Computed values

silicon, cadmium interstitial defect (Cd(i)), charge +1, spin 1/2, about Td symmetry, nucleus: Si with 4 Si at 2.34 to 2.47 Å and 1 Cd at 2.54 Å, 2.54 Å from the atom with the most spin, mean of 4 alike by r²SCAN on HSE06 geometries (remark: this charge is never the stable one; probably depends on the cell's size; the isotropic part lacks core polarization) → isotropic ²⁹Si hyperfine coupling a -53.3 MHz, axial ²⁹Si hyperfine coupling b (A∥ = a + 2b) 1.05 MHz